Calculated properties

LDA gives CdSb4Te7 [P-3m1] (remark: doubtful: the gap is so narrow that the bands may be crossed or inverted) a calculated band gap Eg of 0.09 eV.
MS-PBEl predicts that Cd8Se3Te5 [P3m1] (remark: doubtful: it includes the strain energy of another functional's geometry) has a formation energy from the elements of -0.49 eV atom⁻¹.
PBEsol+D3 gives Al5InP2As4 [Cm] a reciprocal of the direction-averaged inverse hole effective mass of 0.250 m_0.
vdW-DF2 gives ZrTiN2 [C2] (-4.5% biaxial strain in the (010) plane) an electronic density of states near the Fermi level (within about 0.4 eV) of 0.390 states/eV per atom.
r2SCAN predicts that WCd2MgN4 [I-42m] has an average electron effective mass of 0.55 m_0.
MACE-MPA-0 (machine-learned potential) gives Ni9Co2Pt [P4/mmm] (P = 4 GPa) a Hill shear modulus of 108.8 GPa, a polycrystalline Young's modulus (Hill) of 284.3 GPa, a second-order elastic constant C11 of 342.9 GPa, a second-order elastic constant C12 of 198.4 GPa, a second-order elastic constant C13 of 197.7 GPa and a second-order elastic constant C33 of 336.3 GPa.
rev-vdW-DF2 gives Mo2W2Se3Te5 [P3m1] (-3% isotropic strain within the (0001) plane) an average volume per atom of 22.4 Å3/atom.
PET-OMAD-S (machine-learned potential) gives AlPt2Mg [P4/mmm] a Hill shear modulus of 64.01 GPa, a polycrystalline Young's modulus (Hill) of 167.8 GPa, a second-order elastic constant C11 of 235.2 GPa, a second-order elastic constant C12 of 94.87 GPa, a second-order elastic constant C13 of 117.5 GPa and a second-order elastic constant C33 of 201.1 GPa.
r2SCAN gives low-temperature orthorhombic lanthanum cuprate (+1.5% isotropic strain within the (001) plane) an electronic density of states near the Fermi level (within about 0.4 eV) of 0.139 states/eV per atom, a strain energy per atom of 3.906 meV per atom and a mean in-plane stress σ∥ (positive = tensile) of 3.180 GPa.
r2SCAN predicts that NbTaK2O6 [R3m] has a formation energy from the elements of -2.85 eV atom⁻¹.
r2SCAN predicts that ditantalum silicide [I4/mcm] (+1.6% uniaxial strain parallel to [100]) has an average volume per atom of 16.1 Å3/atom.
r2SCAN gives Hf2PtNiGe2 [R3m] (on the lattice of Ti2PtNiGe2) a second-order elastic constant C13 of 167.9 GPa, a second-order elastic constant C33 of 382.8 GPa, a second-order elastic constant C44 of 93.78 GPa, a νH of 0.326, a longitudinal wave speed cL in a polycrystal of 5.302 km/s and an isotropic aggregate VS of 2.696 km/s.
r2SCAN gives HgCd5S3Te3 [Cm] a reciprocal of the direction-averaged inverse hole effective mass of 0.230 m_0.
r2SCAN+D3(BJ) gives LiCoCl3 [Cmc21] (no spin) a cell length a of 3.565 Å, a lattice parameter b of 18.84 Å, a lattice constant c of 5.947 Å, a density of 2.865 g/cc and an average nearest-neighbour interatomic distance of 2.213 Å.
PBEsol gives Ag2SiTe3 [Imm2] (+1.5% uniaxial strain along [100], other dimensions held) a strain energy per atom of 1.425 meV per atom and a uniaxial normal stress (compression negative) of 1.051 GPa.
r2SCAN gives AlGaIn6N8 [P3m1] (+1.2% isotropic strain within the (0001) plane) an average electron effective mass of 0.08 m_0.
r2SCAN gives AlLu3O6 [Cmc2_1] (+1.2% isotropic strain within the (100) plane) an average volume per atom of 12.6 Å3/atom.
LDA gives PbIn2F4 [I4/mmm] (remark: without LO-TO splitting) an ω_max(Γ) of 344 cm-1.
HSE06 predicts that iridium monoboride [Cmcm] has an electronic density of states near the Fermi level (within about 0.2 eV) of 0.074 states/eV per atom.
EV93 gives Hg2CdCo6Si3 [Cmmm] an electronic density of states near the Fermi level (within about 0.4 eV) of 0.683 states/eV per atom.
HSE06 gives Sc4AsSe3 [Cmmm] (+3% uniaxial strain parallel to [010]) an electronic density of states near the Fermi level (within about 0.2 eV) of 0.386 states/eV per atom.
PBEsol predicts that In2AlGaSe6 [P1] (+2.25% uniaxial strain along [001], other dimensions held) has an average electron effective mass of 0.13 m_0.
PET-OMAD-S (machine-learned potential) predicts that CuBa2O3 [Immm] (+2.4% uniaxial strain parallel to [010]) has an average volume per atom of 16.9 Å3/atom.
HSE06 gives Hf3ZrO8 [Amm2] a calculated band gap Eg of 6.09 eV.